Relaxed structures from a DFT study of interstitial O near the interface of amorphous Al2O3 on amorphous InGa3Zn2O8

They can include metastable forms and reference structures, such as a clean host or a free molecule. Learned potentials proposed many of the starting structures, and made any amorphous part.

A periodic cell (Al52Ga30In10O158Zn20), relaxed in r2SCAN:
270
Lattice="11 0 0 0 11 0 0 0 25.3497" pbc="T T T"
Ga 8.352 3.896 0.189
O 7.845 9.369 0.21
O 0.261 9.901 0.274
In 2.511 3.915 0.411
Zn 7.525 0.333 0.715
Zn 3.583 0.673 0.69
O 5.623 7.171 0.701
Ga 9.563 9.097 0.913
Ga 5.535 5.239 0.981
Ga 3.419 7.343 1.025
O 3.674 5.473 1.143
O 8.907 5.476 1.084
O 5.764 3.205 1.198
In 10.939 6.202 1.206
O 1.492 7.723 1.186
O 8.995 2.81 1.541
O 2.958 2.297 1.659
Zn 10.937 2.868 1.663
O 3.237 10.09 1.714
O 0.324 0.981 1.759
Zn 1.386 9.691 1.916
O 8.929 10.56 2.11
O 6.223 0.362 2.183
O 0.734 4.497 2.273
O 9.821 7.799 2.312
Ga 5.964 2.11 2.619
Zn 8.231 6.405 2.674
O 5.986 5.525 2.825
O 3.912 7.821 2.79
Ga 10.216 0.394 3.147
Zn 8.708 3.612 3.222
O 7.225 7.975 3.201
Ga 2.764 2.038 3.445
Ga 5.574 7.285 3.441
Ga 3.777 9.848 3.438
In 7.233 10.009 3.457
O 0.297 9.839 3.592
O 7.228 2.492 3.903
O 4.586 2.569 3.861
O 0.939 6.788 3.884
Zn 4.748 4.624 3.967
Ga 1.199 4.873 4.007
Ga 10.639 8.071 3.972
O 2.812 0.361 4.104
O 9.894 1.913 4.215
O 8.791 5.233 4.171
Zn 2.812 7.129 4.421
O 5.36 9.727 4.367
O 1.628 2.946 4.522
O 3.016 5.175 4.59
O 8.634 10.719 4.871
O 2.887 8.961 5.042
Zn 1.527 10.38 5.098
Ga 8.199 1.536 5.194
O 4.965 7.15 5.219
Ga 5.427 2.472 5.557
O 5.911 4.269 5.639
Zn 10.621 2.959 5.737
O 0.436 4.76 5.737
O 9.946 8.006 5.664
In 7.907 5.035 6.032
Ga 4.593 8.91 5.953
O 6.548 1.123 6.06
In 2.337 3.928 6.426
O 8.644 2.87 6.481
Zn 10.732 6.358 6.627
O 0.38 10.386 6.61
O 3.956 2.533 6.687
Zn 4.961 5.759 6.676
In 9.011 9.638 6.661
O 6.941 9.258 7.013
O 4.439 10.551 7.012
O 0.746 2.471 7.313
O 6.717 6.241 7.361
O 9.351 5.401 7.515
O 1.244 7.19 7.534
Ga 6.244 10.918 7.53
Zn 1.474 0.683 7.665
O 3.448 5.133 7.67
O 4.16 8.062 7.699
Ga 0.747 8.883 7.697
O 8.514 0.261 8.115
Ga 4.421 2.253 8.427
In 7.825 2.404 8.45
In 6.212 7.898 8.537
O 10.029 8.941 8.501
Ga 3.852 9.705 8.584
O 2.025 9.882 8.611
O 6.007 1.427 8.658
Zn 2.807 6.648 8.682
Zn 8.105 5.615 8.906
O 2.88 1.362 8.975
Ga 0.012 2.656 9.01
O 6.866 4.178 9.301
O 5.535 9.839 9.392
O 0.053 0.8 9.601
O 9.382 3.036 9.64
O 1.295 3.797 9.738
O 4.846 6.668 9.816
O 7.757 7.351 9.847
Ga 9.376 10.921 9.78
O 4.252 3.413 9.954
Ga 9.487 7.954 9.972
Ga 5.409 4.857 10.141
Ga 2.615 2.68 10.321
Zn 1.642 10.883 10.319
O 1.945 6.757 10.55
O 9.945 6.37 10.736
O 8.035 0.735 10.803
O 9.819 9.474 11.035
Zn 6.312 10.637 11.018
O 2.85 9.617 11.131
In 0.586 5.234 11.153
O 2.238 1.427 11.551
Ga 4.949 7.249 11.607
In 9.076 2.412 11.744
Ga 2.122 8.085 11.825
O 5.409 5.456 11.919
Zn 8.455 6.147 12.029
O 6.002 8.686 11.965
O 10.874 3.45 12.11
O 5.231 0.775 12.195
O 8.146 4.313 12.265
Zn 3.568 10.924 12.463
O 10.246 0.864 12.864
Ga 1.003 1.302 12.923
O 3.577 7.485 12.881
Ga 9.928 9.12 12.876
O 0.631 8.214 12.985
O 8.507 7.828 13.051
O 0.734 5.528 13.275
Zn 4.763 4.58 13.427
O 1.937 10.809 13.532
Ga 6.223 1.469 13.564
Ga 6.862 8.608 13.6
O 8.076 1.955 13.761
O 6.052 3.337 13.851
Al 0.165 3.959 13.862
O 1.361 2.655 14.032
Al 7.826 3.888 13.951
O 6.842 10.382 14.035
Al 0.746 6.953 14.264
O 9.76 9.929 14.515
O 9.549 3.971 14.64
Ga 9.458 0.842 14.692
Al 3.824 7.495 14.727
O 7.496 5.516 14.807
O 4.309 5.685 14.932
O 5.857 7.64 14.939
O 3.493 9.256 15.11
O 2.195 6.764 15.186
Al 2.104 10.389 15.207
O 10.402 7.189 15.34
O 5.569 1.31 15.354
O 3.294 3.412 15.564
Al 5.924 5.833 15.691
Al 8.823 6.42 15.705
Al 6.596 10.925 15.676
Al 1.611 2.498 15.812
O 0.853 4.261 15.816
Al 2.606 5.071 15.793
O 10.595 1.855 15.934
O 2.372 0.908 16.043
Al 10.054 8.916 16.004
O 8.365 8.153 16.105
O 0.778 9.569 16.076
O 8.244 0.286 16.156
Al 4.821 2.745 16.171
Al 9.912 3.532 16.401
O 5.852 4.175 16.547
O 5.826 9.7 16.612
Al 6.753 8.201 16.823
Al 4.16 9.262 16.771
O 8.175 2.855 16.995
O 9.062 5.157 16.952
O 4.175 7.543 16.994
O 6.772 6.407 17.2
Al 7.398 4.398 17.391
Al 8.123 1.237 17.631
O 2.67 5.275 17.553
O 3.008 10.156 17.632
O 4.405 1.981 17.695
O 1.668 2.553 17.766
Al 1.264 9.592 17.807
Al 2.814 1.008 17.907
Al 2.981 6.916 18.134
O 10.314 9.095 18.126
O 10.453 3.46 18.203
O 1.536 7.922 18.246
O 6.638 0.591 18.343
Al 1.328 4.318 18.338
Al 0.079 1.794 18.529
O 7.038 8.527 18.544
O 1.039 0.196 18.576
O 9.515 0.843 18.606
O 0.255 5.713 18.585
Al 9.601 5.04 18.955
Al 7.392 6.809 18.996
Al 10.887 7.412 18.972
O 7.62 4.782 19.103
O 9.136 6.841 19.11
Al 5.233 1.544 19.218
Al 9.59 10.232 19.375
Al 6.496 10.031 19.46
O 4.822 9.325 19.619
O 3.502 0.905 19.671
O 3.585 6.764 19.766
O 6.085 2.882 20.136
O 2.011 4.236 20.064
O 6.074 6.425 20.118
O 0.617 1.887 20.245
O 8.098 10.137 20.265
Al 1.121 0.142 20.478
Al 6.241 4.674 20.535
O 5.804 0.435 20.633
Al 5.012 7.816 20.63
O 2.218 9.719 20.583
O 9.904 4.676 20.681
O 0.306 7.472 20.692
Al 3.897 10.444 20.679
Al 3.058 5.482 20.828
O 10.59 10.285 20.781
Al 1.431 3.023 21.243
O 4.48 4.574 21.381
Al 6.671 1.782 21.497
Al 1.837 8.141 21.541
O 6.373 8.63 21.539
Al 0.164 5.802 21.559
O 1.926 6.24 21.94
O 3.704 8.199 21.877
Al 7.728 9.592 21.913
O 8.349 2.33 21.957
O 7.285 4.862 22.031
Al 8.959 4.183 22.126
O 2.796 2.428 22.249
O 1.122 0.395 22.275
O 0.548 3.983 22.393
O 4.014 10.915 22.489
Al 10.742 10.176 22.599
Al 4.227 3.378 22.662
O 9.209 9.056 22.727
O 5.713 2.441 22.846
O 9.886 6.014 22.778
O 7.199 0.112 22.859
O 0.927 8.823 23.042
Al 2.587 0.812 23.055
Al 6.655 5.755 23.437
O 5.087 6.389 23.384
Al 8.55 1.388 23.474
Al 9.334 7.461 23.54
Al 4.286 7.9 23.49
Al 5.468 10.806 23.538
O 10.042 0.486 23.872
O 9.333 3.715 23.91
O 7.657 7.109 24.011
Al 0.096 3.963 24.059
O 5.47 9.133 24.121
O 4.1 3.49 24.415
O 2.966 8.014 24.649
O 2.153 0.539 24.704
Al 5.752 2.606 24.77
O 6.681 4.567 24.81
Al 1.136 8.394 24.789
O 5.163 0.867 24.912
O 7.568 1.92 24.862
O 0.959 5.178 24.977
O 10.336 7.709 24.982
Al 6.654 8.182 25.05
O 0.58 2.597 25.071
Al 0.444 0.753 25.234

A periodic cell (Al104Ga60In20O317Zn40, charge +1, net moment 1 μB), relaxed in HSE06:
541
Lattice="11 11 0 -11 11 0 0 0 25.3497" pbc="T T T"
Ga -2.633 3.931 0.22
O -3.136 9.358 0.222
O 7.864 9.368 0.215
Ga -2.635 14.939 0.224
O 0.272 9.901 0.278
O 0.271 20.902 0.27
In 2.529 3.895 0.397
In 2.524 14.902 0.408
O -5.388 7.193 0.713
O 5.61 7.194 0.697
Zn -3.468 11.298 0.693
Zn 7.53 11.311 0.693
Zn -7.413 11.674 0.662
Zn 3.583 11.69 0.668
Ga -1.42 9.079 0.925
Ga -5.459 16.239 0.932
Ga 5.536 16.239 0.949
Ga -1.422 20.085 0.918
Ga 3.436 7.331 0.97
Ga 3.435 18.337 0.98
O -2.057 5.487 1.14
O 3.686 5.463 1.111
O -2.054 16.489 1.147
O 3.68 16.47 1.121
In -0.029 6.188 1.224
O 1.51 7.714 1.168
O -5.206 14.179 1.191
O 5.783 14.187 1.2
In -0.027 17.192 1.223
O 1.508 18.718 1.169
O -2.021 2.853 1.598
Zn -0.073 2.882 1.65
O -2.034 13.859 1.606
O 0.34 0.995 1.732
O -7.727 10.124 1.746
O 3.273 10.129 1.738
O 0.333 11.997 1.735
O -8.029 13.3 1.659
O 2.963 13.308 1.674
Zn -0.084 13.883 1.656
Zn -9.57 9.693 1.883
Zn 1.435 9.685 1.885
O -2.026 10.533 2.146
O 8.975 10.542 2.137
O -4.722 11.342 2.188
O 6.277 11.357 2.185
O 0.737 4.486 2.331
O -1.128 7.791 2.325
O 0.738 15.485 2.331
O -1.127 18.798 2.318
Ga -4.955 13.086 2.603
Ga 6.033 13.097 2.617
O 3.93 7.82 2.733
O -5.022 5.512 2.787
Zn -2.702 6.402 2.768
O -7.075 7.821 2.751
O -5.007 16.509 2.766
Zn -2.694 17.413 2.77
O -3.754 7.991 3.115
O 7.248 8.003 3.084
Ga -0.713 11.379 3.127
Ga 10.281 11.392 3.125
Zn -2.322 3.652 3.284
Ga -5.394 7.289 3.316
Ga 5.614 7.289 3.284
Zn -2.343 14.67 3.282
Ga 3.846 9.89 3.445
Ga -8.176 13.011 3.44
Ga -7.158 9.879 3.457
In -3.719 10 3.47
In 7.285 10.009 3.457
Ga 2.812 13.023 3.456
O 0.37 9.836 3.591
O 0.362 20.844 3.587
O -6.349 13.537 3.842
O 0.95 6.735 3.892
O 4.641 13.542 3.862
Zn -6.228 15.569 3.876
Zn 4.768 15.577 3.913
O 0.944 17.738 3.885
Ga -0.294 8.079 3.959
O -3.732 13.425 3.95
O 7.263 13.438 3.951
Ga -0.298 19.085 3.954
Ga 1.259 4.828 4.062
O -8.141 11.358 4.141
O 2.857 11.362 4.136
Ga 1.248 15.83 4.067
O -1.017 1.834 4.282
O -2.316 5.225 4.306
Zn 2.811 7.137 4.272
O -1.004 12.815 4.292
O -2.313 16.234 4.312
Zn 2.799 18.138 4.29
O -5.59 9.752 4.39
O 5.418 9.768 4.37
O 1.754 2.955 4.55
O 3.105 5.207 4.639
O 1.74 13.961 4.572
O 3.089 16.209 4.667
O -8.057 8.918 5.018
O 2.963 8.915 4.998
O -2.395 10.653 4.965
O 8.601 10.669 4.957
O -5.881 7.211 5.144
O 5.146 7.218 5.115
Zn -9.417 10.336 5.112
Zn 1.6 10.322 5.112
Ga -2.695 12.5 5.221
Ga 8.285 12.509 5.224
Ga -5.506 13.446 5.539
O -0.959 8.018 5.642
Ga 5.462 13.447 5.569
O -5.087 15.253 5.604
O 5.887 15.255 5.632
O -0.988 19.012 5.626
O 0.524 4.693 5.808
Zn -0.306 13.913 5.847
O 0.502 15.706 5.807
Zn -0.32 2.915 5.851
Ga 4.63 8.853 5.932
Ga -6.403 8.839 5.963
O -4.354 12.154 6.135
O 6.63 12.164 6.149
In -3.208 4.967 6.203
In -3.188 15.967 6.214
Zn 4.829 5.848 6.367
Zn 4.793 16.866 6.426
O -2.258 2.847 6.51
In 2.44 3.824 6.472
O -2.25 13.851 6.505
In 2.426 14.88 6.504
Zn -0.264 6.32 6.583
Zn -0.276 17.333 6.58
In -1.905 9.548 6.709
In 9.093 9.564 6.697
O 0.606 10.291 6.716
O -6.95 13.416 6.707
O 4.018 13.444 6.735
O 0.553 21.278 6.694
O -6.464 10.422 6.993
O 4.534 10.438 6.965
O 7.075 9.161 7.224
O -3.914 9.153 7.252
O 0.942 2.457 7.422
Ga -4.695 10.8 7.377
Ga 6.297 10.81 7.41
O -1.829 5.71 7.466
O 1.3 7.056 7.503
O 0.94 13.503 7.454
O -1.829 16.731 7.501
O 1.3 18.044 7.493
O 3.638 5.05 7.672
O -4.71 6.003 7.67
O 4.227 8.038 7.729
Zn 1.48 11.643 7.733
O 3.609 16.087 7.742
O -4.695 17.006 7.652
O -6.795 8.028 7.78
Ga 0.849 8.757 7.803
Zn -9.524 11.583 7.761
Ga 0.836 19.738 7.776
O -2.152 11.246 8.089
O 8.802 11.241 8.109
Ga -6.572 12.884 8.415
Ga 4.405 12.915 8.444
O -0.896 8.849 8.485
In -2.977 13.195 8.486
In 8.004 13.22 8.495
O -0.914 19.815 8.459
Zn 2.908 6.689 8.569
Ga 3.846 9.768 8.621
Ga -7.149 9.759 8.663
O -4.892 12.14 8.704
O 6.087 12.171 8.718
Zn 2.846 17.688 8.717
In -4.839 7.807 8.793
In 6.167 7.818 8.763
O 3.114 11.708 8.849
O -8.976 9.501 8.901
O -7.873 11.715 8.87
Ga -5.594 15.802 8.9
O 2.054 9.436 8.965
O -3.916 14.965 9.042
Ga 5.412 15.824 8.95
O -3.91 3.988 9.084
Ga 0.322 2.724 9.175
Zn -2.256 5.141 9.24
Ga 0.35 13.746 9.224
Zn -2.258 16.088 9.241
O -1.38 3.214 9.548
O -5.539 9.675 9.643
O 5.462 9.707 9.583
O -1.372 14.22 9.552
O -6.56 14.268 9.623
O 0.227 0.861 9.669
O 0.242 11.874 9.694
O 4.443 14.289 9.653
O 1.553 3.922 9.838
Ga -1.418 10.939 9.795
Ga 9.559 10.963 9.807
O 4.762 6.267 9.887
Ga -1.512 7.902 9.929
O 1.566 14.963 9.881
Ga -1.553 18.932 9.912
O -6.176 6.288 9.98
O -3.218 7.261 9.972
O -3.283 18.378 10.063
Zn -9.11 11 10.345
Zn 1.916 11.033 10.338
O -0.903 6.239 10.355
O -1.054 17.249 10.486
Zn -4.723 11.232 10.566
Zn 6.254 11.243 10.573
O -2.793 12.012 10.568
O 8.189 12.018 10.593
O 2.023 17.902 10.646
O 2.196 6.841 10.739
Ga 3.018 3.238 10.779
Ga 3.052 14.355 10.848
O -1.229 9.471 10.996
O -1.201 20.488 10.99
In 0.689 5.333 11.219
In 0.675 16.397 11.232
O -8.04 9.766 11.332
O 2.957 9.812 11.365
Ga 3.937 6.27 11.536
O -8.606 12.67 11.492
O 2.43 12.738 11.511
In -1.857 2.583 11.707
In -1.85 13.587 11.696
Zn -3.167 6.291 11.768
Zn -2.855 17.332 11.8
Ga 4.445 17.34 11.79
Ga 2.19 19.253 11.916
O 3.417 4.54 12.032
Ga 2.154 8.333 11.954
O -0.036 3.513 12.108
O -5.7 12.012 12.065
O 5.331 11.978 12.125
O -0.038 14.553 12.095
O 3.561 15.65 12.07
O -2.804 4.438 12.171
O -2.818 15.454 12.153
O 5.894 6.665 12.286
O 5.874 7.971 12.344
O -4.923 6.894 12.43
Zn -7.333 11.116 12.519
Zn 3.654 11.176 12.543
O -0.71 1.004 12.823
Ga 1.059 1.506 12.811
O -0.712 12.06 12.822
Ga 1.065 12.534 12.803
Ga -1.061 20.186 12.848
Ga -1.172 9.102 12.852
O 3.422 7.405 12.975
O -2.511 7.835 12.974
O 0.597 8.316 13.004
O 3.499 18.453 12.984
O -2.43 18.879 13.012
O 0.64 19.342 13.038
O 0.671 5.631 13.307
O 0.565 16.677 13.33
Ga -4.823 12.847 13.406
O -9.022 11.038 13.523
O 1.957 11.053 13.53
Ga 6.23 12.769 13.488
Ga -4.266 8.235 13.556
O -2.981 13.096 13.605
O 8.068 13.09 13.677
O 6.019 14.602 13.705
O -5.012 14.661 13.68
Zn 4.124 4.145 13.754
O -4.43 10.029 13.789
Al -3.178 15.073 13.838
Zn 4.167 15.111 13.792
Al -3.171 4.071 13.862
Al 0.159 4.051 13.877
Ga 7.059 8.519 13.881
Al 0.139 15.064 13.874
O 1.375 2.769 14.047
O 6.733 10.28 13.959
O 1.375 13.796 14.04
Al 0.728 7.048 14.289
Al 0.675 18.08 14.333
O -1.281 10.022 14.437
O 9.704 10.03 14.469
O -1.459 4.039 14.624
Ga -1.55 11.941 14.583
Ga 9.454 11.949 14.619
O -1.486 14.993 14.607
O -3.499 5.594 14.822
Al -7.25 7.498 14.829
Al 3.763 7.502 14.773
O -3.487 16.629 14.758
O 4.239 5.723 14.999
O 4.22 16.707 15.021
O -5.205 7.617 15.116
O 5.802 7.645 15.05
O -7.584 9.301 15.097
O 3.393 9.291 15.09
O -5.469 12.359 15.121
Al -8.939 10.48 15.159
Al 2.033 10.48 15.166
O 5.558 12.416 15.236
O 2.125 6.82 15.286
O -0.644 7.279 15.328
Al -4.508 10.84 15.322
O 2.099 17.809 15.271
O -0.678 18.311 15.419
O 3.335 3.451 15.508
Al 6.537 10.961 15.54
O 3.316 14.444 15.532
Al -5.092 16.797 15.605
Al -5.114 5.811 15.656
Al -2.204 6.491 15.735
Al 1.517 2.52 15.824
Al 1.511 13.519 15.818
Al -2.25 17.507 15.765
O -0.418 1.928 15.896
O 0.868 4.308 15.859
Al 2.568 5.141 15.862
Al -1.01 8.992 15.927
O -2.917 11.379 15.909
O -0.432 12.904 15.877
O 0.836 15.301 15.854
Al 2.548 16.136 15.855
O 8.194 8.265 15.974
O 0.704 9.66 16.047
O 8.169 11.394 16.048
Al -1.031 20.038 15.997
O 0.721 20.673 16.032
O -2.683 8.22 16.099
O -8.649 11.969 16.051
O 2.336 11.965 16.055
Al -6.165 13.709 16.16
Al 4.816 13.747 16.229
Al -1.134 3.585 16.402
Al -1.148 14.557 16.383
O -5.214 9.8 16.531
O -5.125 15.14 16.465
O 5.849 15.165 16.531
O 5.748 9.808 16.567
Al -6.877 9.348 16.742
Al 4.086 9.353 16.737
Al -4.343 8.226 16.756
Al 6.551 8.204 16.778
O -1.965 16.177 16.926
O -2.831 2.914 16.994
O -1.936 5.208 16.955
O -6.915 7.635 17.007
O 4.173 7.647 17.042
O -2.841 13.864 16.973
O -4.229 17.386 17.15
O -4.24 6.393 17.195
Al -3.614 4.465 17.381
Al -3.619 15.409 17.37
Al -2.948 12.201 17.481
O 2.669 5.313 17.605
O -8.032 10.207 17.631
O 2.942 10.203 17.635
Al 8.083 12.277 17.572
O 2.638 16.307 17.601
O -6.584 12.966 17.662
O 4.373 12.977 17.708
O 1.654 2.589 17.77
Al 1.196 9.629 17.783
O 1.625 13.584 17.765
Al 1.223 20.648 17.755
Al -8.207 12.043 17.907
Al 2.76 12.034 17.925
O -0.766 20.151 18.049
O -0.699 9.126 18.135
Al 2.919 17.978 18.144
O -0.558 3.499 18.201
Al 2.965 6.981 18.151
O 1.507 7.964 18.232
O -0.591 14.484 18.192
O 1.466 18.981 18.224
O -4.369 11.614 18.34
O 6.623 11.638 18.333
Al 1.295 4.357 18.353
Al 1.279 15.342 18.35
Al 0.05 1.834 18.542
O -4.053 8.548 18.483
O 6.937 8.532 18.478
O -1.537 11.822 18.475
Al 0.017 12.818 18.53
O 0.228 5.751 18.602
O -10.005 11.226 18.574
O 0.994 11.233 18.58
O 9.481 11.879 18.553
O 0.215 16.741 18.585
Al -1.44 16.07 18.943
Al -3.654 17.831 18.941
Al -0.158 18.445 18.942
Al -1.43 5.086 18.964
Al -3.648 6.849 18.957
Al -0.143 7.453 18.968
O -1.907 17.881 19.044
O -3.392 4.808 19.104
O -1.901 6.885 19.102
O -3.402 15.804 19.079
Al -5.758 12.561 19.21
Al 5.215 12.564 19.237
Al 9.564 10.278 19.338
Al -4.526 10.064 19.41
Al 6.468 10.068 19.406
Al -1.438 10.264 19.35
O -6.192 9.365 19.631
O 4.806 9.367 19.636
O -7.497 11.946 19.654
O 3.478 11.929 19.684
O 3.567 6.801 19.779
O 3.538 17.806 19.766
O 1.99 4.263 20.074
O 6.057 6.445 20.096
O -4.954 6.452 20.097
O -4.931 13.916 20.132
O 6.055 13.922 20.141
O 1.973 15.256 20.071
O 0.603 1.911 20.248
O -2.931 10.106 20.228
O 8.07 10.106 20.211
O 0.569 12.917 20.241
Al -9.908 11.16 20.471
Al 1.086 11.171 20.474
Al -4.766 15.704 20.536
Al 6.233 15.712 20.533
Al -6.007 7.847 20.622
Al 5.004 7.846 20.625
O 2.181 9.745 20.587
O -8.795 9.753 20.585
O -5.192 11.47 20.627
O 5.816 11.474 20.626
O -1.114 4.71 20.683
O 0.286 7.505 20.686
Al -7.119 10.484 20.666
Al 3.856 10.458 20.681
O -1.133 15.724 20.667
O 0.274 18.512 20.66
Al 3.044 5.508 20.831
O -0.46 10.347 20.776
Al 3.029 16.507 20.82
O -0.448 21.321 20.758
Al 1.416 3.048 21.249
Al 1.393 14.045 21.248
O 4.465 4.598 21.393
O 4.454 15.611 21.392
Al 0.145 5.834 21.541
Al 1.818 8.162 21.535
Al -4.326 12.82 21.483
Al 6.667 12.828 21.489
Al 0.126 16.845 21.522
Al 1.818 19.16 21.523
O -4.657 8.627 21.568
O 6.353 8.627 21.561
O 1.903 6.267 21.931
O -7.318 8.197 21.874
O 3.689 8.229 21.871
Al -3.29 9.587 21.886
Al 7.71 9.599 21.878
O 1.879 17.261 21.916
O -3.727 4.89 22.035
O -2.652 13.356 21.975
O 8.342 13.362 21.972
O -3.722 15.885 22.032
Al -2.042 4.229 22.145
Al -2.032 15.227 22.146
O -9.9 11.408 22.265
O 1.104 11.421 22.266
O -8.217 13.447 22.254
O 2.769 13.467 22.259
O 0.524 3.999 22.395
O 0.48 14.988 22.387
O -6.994 10.933 22.474
O 4.002 10.945 22.478
Al -0.278 10.192 22.587
Al -0.278 21.186 22.581
O -1.807 9.065 22.711
Al -6.771 14.383 22.659
Al 4.22 14.399 22.662
O -1.809 20.072 22.705
O -1.124 6.039 22.77
O -3.798 11.11 22.842
O 7.2 11.12 22.839
O -5.283 13.45 22.843
O 5.707 13.46 22.846
O -1.134 17.049 22.755
O 0.908 8.844 23.036
Al -8.429 11.82 23.036
Al 2.571 11.837 23.04
O 0.905 19.834 23.027
Al -4.347 5.775 23.446
O -5.913 6.407 23.429
O 5.091 6.418 23.403
Al -4.343 16.78 23.436
Al -1.67 7.483 23.541
Al -6.709 7.923 23.476
Al 4.294 7.933 23.472
Al -5.53 10.813 23.507
Al 5.467 10.826 23.51
Al -2.468 12.368 23.461
Al 8.535 12.381 23.461
Al -1.671 18.489 23.535
O -1.673 3.772 23.937
O -0.967 11.483 23.867
O 10.032 11.487 23.862
O -1.68 14.787 23.945
O -3.341 7.12 24.024
O -3.341 18.127 24.02
Al 0.091 3.974 24.062
O -5.53 9.151 24.125
O 5.471 9.161 24.12
Al 0.086 14.972 24.065
O -6.883 14.484 24.415
O 4.108 14.49 24.421
O -8.036 8.037 24.632
O 2.964 8.034 24.627
O -8.85 11.551 24.686
O 2.148 11.562 24.69
O -4.305 4.592 24.831
Al 1.128 8.401 24.776
Al -5.23 13.584 24.765
Al 5.764 13.598 24.769
O -4.303 15.599 24.825
Al 1.128 19.399 24.771
O -5.825 11.857 24.895
O 5.172 11.869 24.899
O -3.414 12.906 24.864
O 7.583 12.917 24.863
O 0.973 5.154 25.007
O -0.657 7.711 24.982
Al 6.652 8.202 25.045
O 0.971 16.155 25.003
O -0.659 18.713 24.977
O 0.566 2.598 25.062
Al -4.35 8.194 25.051
O 0.555 13.6 25.069
Al 0.441 0.756 25.214
Al 0.44 11.757 25.22
